Simulation summary

## amorphous CaMgSi2O6 network, reaction Ca-O + NH3 → Ca-NH2 + H-O of one molecule with one Ca-O bond, reacting bond 2.31 Å long, chosen for low transition-state and product energies, attacked atom Ca bonded to 6 O, leaving atom O bonded to 1 Si and 2 Ca, angles 108° and 132° to the bond
transition-state theory on r²SCAN+rVV10 results
remark: not checked against measurements; a learned potential made the glass; other bonds change too; may be several orders of magnitude too high; the search is unsure in glasses with a metal; includes the molecule's move from another atom, where it may react more easily; the attacked bond doesn't fully break; no tunnelling or back reaction
log10 rate coefficient (s⁻¹, molecule already at the bond, 25 °C): -3.9

## near-surface outward diffusion of atomic N in the Al-terminated Al3Ti(110) slab, 1.4 × 10¹⁴ N atoms/cm², migration from the most favorable site 2.15–5 Å deep to the most favorable one no deeper than 2.15 Å
r²SCAN+rVV10 + harmonic transition-state theory on rescaled rev-vdW-DF2 geometries and vibrations results
remark: not checked against measurements
log₁₀(k/s⁻¹) at 200 °C: -1.4
log₁₀(k/s⁻¹) at 300 °C: 1.1
log₁₀(k/s⁻¹) at 400 °C: 2.8

## inward diffusion of O at the Ru(10-11) surface, 1.5 O atoms/nm², from its most stable site up to 2.15 Å deep to that 2.15 to 4.3 Å deep
rev-vdW-DF2 + harmonic transition-state theory results
remark: this method missed its lab check
log₁₀(k/s⁻¹) at 200 °C: -11.1
log₁₀(k/s⁻¹) at 300 °C: -6.9
log₁₀(k/s⁻¹) at 400 °C: -3.9

## inward hopping of C atoms at the Al-terminated (001) facet of θ-CuAl2, 1.4 C atoms/nm², from the lowest-energy site within 2.15 Å below the surface to the lowest-energy site at a depth of 2.15–5 Å
rev-vdW-DF2 + harmonic transition-state theory results
remark: not checked against measurements
log₁₀(k/s⁻¹) at 200 °C: 8.1
log₁₀(k/s⁻¹) at 300 °C: 9.0
log₁₀(k/s⁻¹) at 400 °C: 9.6

## amorphous GeS2 network, reaction S-S + HBr → S-Br + H-S of one molecule with one S-S bond, at one 2.06 Å bond picked for a low transition state, with the attacked S bonded to 1 S and 1 Ge, and the leaving S to 2 S at an angle of 107° to the bond
transition-state theory on r²SCAN+rVV10 results
remark: not checked against measurements; a learned potential made the glass; may be several orders of magnitude too high; the highest of 3 saddles; a higher saddle may lie on the way; no tunnelling or back reaction
log10 rate coefficient (s⁻¹, molecule already at the bond, 25 °C): -7.9
common logarithm of the rate per bond in s⁻¹ at sorption equilibrium with 1 bar of gas at 25 °C: -9.9

## amorphous Zn2SiO4 network, reaction Zn-O + H2 → Zn-H + H-O of one molecule with one Zn-O bond, at one representative 1.87 Å Zn–O bond, attacked Zn coordinated by 4 O, leaving O by 1 Si and 2 Zn at 111° and 127° to that bond
transition-state theory on r²SCAN+rVV10 results
remark: not checked against measurements; a learned potential made the glass; the search is unsure in glasses with a metal; reducing the cations instead may be far more favourable; no tunnelling or back reaction
log10 rate coefficient (s⁻¹, molecule already at the bond, 400 °C): -0.3
common logarithm of the rate per bond in s⁻¹ at sorption equilibrium with 1 bar of gas at 400 °C: -5.8
log10 rate coefficient (s⁻¹, molecule already at the bond, 900 °C): 4.9
common logarithm of the rate per bond in s⁻¹ at sorption equilibrium with 1 bar of gas at 900 °C: -0.6

## O diffusion into the Pd(111) surface, 10.1 oxygen adatoms per square nanometer (6 per cell), all left on the surface but the most weakly bound, which moves from its best surface site to its best buried site no deeper than 2.15 Å
BEEF-vdW + harmonic transition-state theory on rescaled rev-vdW-DF2 geometries and vibrations results
remark: not checked against measurements; the highest saddle may be that of a move along the surface; rough, as the saddle is mainly a motion of other atoms; the saddle leads to a state with another adatom moved
log₁₀(k/s⁻¹) at 200 °C: 7.4
log₁₀(k/s⁻¹) at 300 °C: 8.4
log₁₀(k/s⁻¹) at 400 °C: 9.1

## amorphous Hf2Si2O5N2, reaction Hf-O + H2 → Hf-H + H-O of one molecule with one Hf-O bond, at one 2.17 Å bond picked as typical, with the attacked Hf bonded to 6 O and 1 N, and the leaving O to 1 Si and 2 Hf at angles of 98° and 121° to the bond
transition-state theory on r²SCAN+rVV10 results
remark: not checked against measurements; a learned potential made the glass; other bonds change too; the search is unsure in glasses with a metal; includes the molecule's move from another atom, where it may react more easily; the attacked bond doesn't fully break; no tunnelling or back reaction
log10 rate coefficient (s⁻¹, molecule already at the bond, 400 °C): 1.1
log10 rate coefficient (s⁻¹, molecule already at the bond, 900 °C): 6.0

## outward diffusion of O at the Si-terminated ZrSi2(021) surface, axes c < a < b, the most weakly bound atom of an adsorbed layer of 9.8 O atoms/nm² (6 per cell), with the others left on the surface, from its most stable site 2.58 to 5.16 Å deep to that up to 2.58 Å deep
RPBE + harmonic transition-state theory on rescaled rev-vdW-DF2 geometries and vibrations results
remark: not checked against measurements
log₁₀(k/s⁻¹) at 200 °C: 2.2
log₁₀(k/s⁻¹) at 300 °C: 4.1
log₁₀(k/s⁻¹) at 400 °C: 5.4

## outward N diffusion at Nb(110), from the preferred subsurface site in the top 2.15 Å to the preferred adsorption site, at 1.6 N atoms per nm²
r²SCAN+rVV10 + harmonic transition-state theory on rescaled rev-vdW-DF2 geometries and vibrations results
remark: the same calculation in rev-vdW-DF2 missed its lab check
log₁₀(k/s⁻¹) at 200 °C: 3.9
log₁₀(k/s⁻¹) at 300 °C: 5.5
log₁₀(k/s⁻¹) at 400 °C: 6.6

## amorphous Nb2O5, reaction Nb-O + CH3OH → Nb-OCH3 + H-O of one molecule with one Nb-O bond, at one 1.83 Å bond picked as typical, with the attacked Nb bonded to 5 O, and the leaving O to 2 Nb at an angle of 136° to the bond
transition-state theory on r²SCAN+rVV10 results
remark: not checked against measurements; a learned potential made the glass; other bonds change too; may be several orders of magnitude too high; the search is unsure in glasses with a metal; includes the molecule's move from another atom, where it may react more easily; the attacked bond doesn't fully break; the search may have missed a lower form; no tunnelling or back reaction
log10 rate coefficient (s⁻¹, molecule already at the bond, 25 °C): -0.7

## near-surface outward diffusion of atomic H in the Si-terminated Mo3Si(110) slab, adsorbed hydrogen at 10.3 atoms/nm² (7 per cell), the least strongly bound atom going from its preferred site ≤2.15 Å deep to its preferred surface site, co-adsorbates left on the surface, classical hopping without tunneling
RPBE + harmonic transition-state theory on rescaled rev-vdW-DF2 geometries and vibrations results
remark: not checked against measurements; a lower route may have been missed
log₁₀(k/s⁻¹) at 200 °C: 9.5
log₁₀(k/s⁻¹) at 300 °C: 10.1
log₁₀(k/s⁻¹) at 400 °C: 10.6

## indiffusion of atomic phosphorus at the aluminum/iridium-terminated IrAl(110) surface, phosphorus at 2.0 atoms/nm², surface-to-subsurface, from the lowest-energy surface site to the lowest-energy site 2.15–4.3 Å deep
r²SCAN+rVV10 + harmonic transition-state theory on rescaled rev-vdW-DF2 geometries and vibrations results
remark: not checked against measurements; a whole plane shifted sideways, so it may depend on the slab's size; a lower route may have been missed; rough, as the saddle is mainly a motion of other atoms; the saddle leads to a state with a displaced host atom
log₁₀(k/s⁻¹) at 200 °C: -60.1
log₁₀(k/s⁻¹) at 300 °C: -47.4
log₁₀(k/s⁻¹) at 400 °C: -38.5

## inward diffusion of F at the Si/Ti-terminated TiSi(210) surface, axes b < c < a, 1.0 F atoms/nm², from its most stable site up to 2.15 Å deep to that 2.15 to 4.3 Å deep
RPBE + harmonic transition-state theory on rescaled rev-vdW-DF2 geometries and vibrations results
remark: not checked against measurements; a host atom moved far off its site; the saddle leads to a state with a displaced host atom
log₁₀(k/s⁻¹) at 200 °C: 1.3
log₁₀(k/s⁻¹) at 300 °C: 3.3
log₁₀(k/s⁻¹) at 400 °C: 4.7

## amorphous SiO2 with one OH group to six Si (modelled as Si36O75H6), reaction Si-O + HBr → Si-Br + H-O of one molecule with one Si-O bond, at one 1.64 Å bond picked for a low transition state, with the attacked Si bonded to 4 O, and the leaving O to 2 Si at an angle of 125° to the bond
transition-state theory on r²SCAN+rVV10 results
remark: not checked against measurements; the glass is a bond-switching model; may be several orders of magnitude too high; the highest of 2 saddles; rough, as the saddle's unstable mode wasn't resolved; a higher saddle may lie on the way; no tunnelling or back reaction
log10 rate coefficient (s⁻¹, molecule already at the bond, 25 °C): -9.4
common logarithm of the rate per bond in s⁻¹ at sorption equilibrium with 1 bar of gas at 25 °C: -9.4

## inward diffusion of H into Si-terminated hexagonal MoSi2(10-11), 9.8 H atoms per nm² adsorbed (7 per cell), weakest-bound atom only, from its best site no deeper than 2.15 Å to the best site in the 2.15–4.3 Å depth range, remaining H left on the surface, over-the-barrier only
RPBE + harmonic transition-state theory on rescaled rev-vdW-DF2 geometries and vibrations results
remark: not checked against measurements
log₁₀(k/s⁻¹) at 200 °C: 7.2
log₁₀(k/s⁻¹) at 300 °C: 8.2
log₁₀(k/s⁻¹) at 400 °C: 8.9

## amorphous Al3O3N, reaction Al-O + NH3 → Al-NH2 + H-O of one molecule with one Al-O bond, at one 1.77 Å bond picked as typical, with the attacked Al bonded to 3 O and 1 N, and the leaving O to 3 Al at angles of 112° and 114° to the bond
transition-state theory on r²SCAN+rVV10 results
remark: not checked against measurements; a learned potential made the glass; other bonds change too; may be several orders of magnitude too high; the search is unsure in glasses with a metal; includes the molecule's move from another atom, where it may react more easily; the attacked bond doesn't fully break; a higher saddle may lie on the way; no tunnelling or back reaction
log10 rate coefficient (s⁻¹, molecule already at the bond, 25 °C): -28.0

## amorphous SrTiO3 network, reaction Ti-O + H2 → Ti-H + H-O of one molecule with one Ti-O bond, at one 1.79 Å bond chosen for a low-energy saddle point, where the Ti under attack has 5 O neighbours and the leaving O has 1 Ti and 3 Sr, its other bonds lying at 108°, 119° and 131° to this one
transition-state theory on r²SCAN+rVV10 results
remark: not checked against measurements; a learned potential made the glass; other bonds change too; may be several orders of magnitude too high; the search is unsure in glasses with a metal; reducing the cations instead may be far more favourable; includes the molecule's move from another atom, where it may react more easily; the attacked bond doesn't fully break; no tunnelling or back reaction
log10 rate coefficient (s⁻¹, molecule already at the bond, 25 °C): 6.7

## inward diffusion of B at the Al/Ru-terminated RuAl(110) surface, 1.3 B atoms/nm², from its most stable site up to 2.15 Å deep to that 2.15 to 4.3 Å deep
BEEF-vdW + harmonic transition-state theory on rescaled rev-vdW-DF2 geometries and vibrations results
remark: not checked against measurements
log₁₀(k/s⁻¹) at 200 °C: -0.9
log₁₀(k/s⁻¹) at 300 °C: 1.5
log₁₀(k/s⁻¹) at 400 °C: 3.2